DFT results

| Formula | Space group | Functional | Shear modulus G [GPa] | Young's modulus E [GPa] |
|---|---|---|---|---|
| hexagonal Hf2NbWC4 | P6_3/mmc | r²SCAN | 208 | 507 |